Task: estimate the r2SCAN+rVV10 result for a vacuum-separated HfO<sub>2</sub> (110) slab containing 6 cation planes and constructed from the tetragonal structure (space group P42/nmc) (planes indexed using lattice constants 3.6, 3.6, 5.2 Å, after adsorption of 3 H<sub>2</sub>O on each face of the 26 Å² cell) (remark: not checked against measurements; some molecules are loosely bound and turn easily; the bare film was held to its symmetry; sensitive to the arrangement of H).
Answer: Δ(E<sub>vac</sub> − E<sub>VBM</sub>) relative to the bare film (bulk VBM, mean of the two faces) -2.24 eV

Task: estimate the DFT (r2SCAN) result for an O atom (bonded to 2 In and 1 Ga; to 2 In and 2 Ga without the defect; 3.30 Å from the defect) at an O vacancy holding two H (charge 0; as two H on metals; the missing O was bonded to 1 Ga and 3 Zn; nearest metals Zn at 1.7 Å, Zn at 1.9 Å, Zn at 2.5 Å, Ga at 3.1 Å and In at 3.4 Å) in amorphous InGaZnO4 (remark: not checked against measurements; a learned potential made the glass; with the core hole its sign may differ).
Answer: initial-state O 1s core-level binding energy shift relative to the O average in the defect-free film -0.31 eV and O 1s binding energy shift in the initial-state approximation, relative to the same atom without the defect -0.23 eV

Task: estimate the hybrid DFT (HSE06) result for carbon substituting for silicon with added hydrogen close to the interface of SiO<sub>2</sub> with the (0001) and (000-1) faces of 4H-SiC (interface 1 (SiO<sub>2</sub> on the silicon face, (0001), of 4H-SiC), 0.8 Å into the 4H-SiC) (remark: one site in one model; not checked against measurements).
Answer: detachment energy of hydrogen as a free atom, with the charge state staying at -1 3.78 eV and H binding energy E<sub>b</sub> (free-atom reference, positive if bound, E<sub>F</sub> at the 4H-SiC CBM) 3.61 eV

Q: What does DFT (r2SCAN) give for B on Ge's site next to Sn on Ge's site in diamond-cubic Ge (Fd-3m) (at the measured lattice, charge -1, C3v symmetry, local vibrational mode: the 2nd highest of 2, mainly a stretch of Sn-B)?
A: The ν<sub>harm</sub> is 538 1/cm, the harmonic mode frequency ω (64-site supercell, Brillouin zone sampled at one point) is 507 1/cm and the harmonic local-mode frequency with boron-10 substituted for the defect's boron-11 atom is 563 1/cm.

Q: What does HSE06 ΔSCF on r2SCAN+rVV10 geometries give for a surface N atom (bonded to H and Si, and to C of the adsorbate; 0.4 Å below the adsorbate-free surface's top heavy atom) beside reacted MeCHO (inserted into a surface Si-N bond) on amorphous Si<sub>3</sub>N<sub>4</sub> with NH<sub>2</sub> and NH surface densities of 4.3 and 4.3 nm⁻², respectively (θ = 0.86 nm⁻²) (remark: its lab check passed, but had no case like this; one small patch, and a learned potential made the glass; the surface is metastable, as it has a lower form; other products may be lower)?
A: The N 1s core-electron binding energy (CEBE) from the adsorbate-free substrate's vacuum level on a scale anchored to one measured line is 402.16 eV and the ΔE<sub>B</sub>(N 1s) relative to the substrate line is 1.09 eV.

Q: What does DFT (r2SCAN) give for W at the Rh(111)/TiN(111) coincidence interface with N-terminated TiN (area per solute 1.00 nm², supercell with 16:13 surface cells, rotation angle 13.9°, in-plane strains in TiN of -0.4% and -0.4%) (remark: this method missed its lab check; an idealized interface, with no sites tried inside the TiN; the host has moments that may be an artifact)?
A: The Rice-Wang change in cleavage work per impurity atom (negative when embrittling), impurity left on the TiN side of the cleaved interface is 1.05 eV and the change in Griffith work of interfacial separation due to the solute, per unit area, solute on the TiN free surface after cleavage is 0.17 J/m².

Q: What does r2SCAN on r2SCAN+rVV10 geometries give for a surface Si atom (bonded to 3 O, and to O of the adsorbate; 1.3 Å below the adsorbate-free surface's top heavy atom) beside reacted acetone (inserted into a surface Si-O bond) on a-SiO<sub>2</sub> with OH coverage of 4.1 nm⁻² (θ = 0.69 nm⁻²) (remark: one small patch, and a learned potential made the glass; the surface is metastable, as it has a lower form; other products may be lower)?
A: The Bader atomic charge q(Si) in the electronic ground state is 3.23 e and the Si Bader charge (core-hole state, incl. hole charge) is 3.49 e.

Task: estimate the rev-vdW-DF2 result for P(CH<sub>3</sub>)<sub>3</sub> on Cu(111) (remark: this method missed its lab check).
Answer: surface binding energy of the adsorbate, E<sub>b</sub> (negative if bound) -1.46 eV and E<sub>form</sub> (ref. CH<sub>4</sub>(g), PH<sub>3</sub>(g), H<sub>2</sub>(g)) -0.12 eV

Q: What does r2SCAN ΔSCF give for a Zn atom (neighbours O at 1.95, 2.03, 2.03 and 2.06 Å; nearest metal In at 2.97 Å; 3.75 Å from the defect) at an O vacancy (charge +2; the missing O was bonded to 4 In; nearest metals In at 1.8 Å, In at 2.2 Å, In at 2.2 Å, In at 2.8 Å and In at 3.6 Å) in amorphous In-Ga-Zn oxide (In:Ga:Zn = 5:1:6) (remark: not checked against measurements; a learned potential made the glass; includes a lasting rearrangement of the glass; without the cell's charged background, about 0.2 eV higher per unit of positive charge)?
A: The zinc 2p core-level binding energy minus its mean value in the film without defects is 0.57 eV.

Task: estimate the harmonic transition-state theory on r2SCAN+rVV10//rev-vdW-DF2 result for CH<sub>2</sub>NCH(a) → CHNCH(a) + H(a) on IrAl(110)-Al/Ir (remark: the same calculation in rev-vdW-DF2 missed its lab check on barriers).
Answer: log10 of the rate constant of the forward reaction in s⁻¹ at 200 °C 10.5, log10 of the rate constant of the forward reaction in s⁻¹ at 300 °C 11.0, log10 of the rate constant of the forward reaction in s⁻¹ at 400 °C 11.3 and log10 of the reverse rate coefficient in s⁻¹ per surface site at 300 °C, for unit coverages of the reacting species 4.7

Task: estimate the DD-PBE0 result for one added water molecule (whole or as two hydroxyls) in amorphous In-Ga-Zn oxide (In:Ga:Zn = 5:1:3) (Fermi level at the conduction band minimum, against water vapour) (remark: a learned potential made the glass; not checked against measurements, and a related check on crystals missed; without dispersion).
Answer: standard deviation over sites beside voids of the formation energy (charge 0, as two hydroxyls) 0.34 eV and standard deviation over sites beside voids of the formation energy (charge 0, as a whole molecule) 0.29 eV

Task: estimate the PBE0-D3(BJ) result for gaseous SnMe3(NEt2).
Answer: d(Sn-C), centre to ligand 2.143 angstrom, d(Sn-N), centre to ligand 2.054 angstrom, IAO atomic charge at the Sn centre 1.25 e and net atomic charge of the central tin atom by Bader partitioning 1.74 e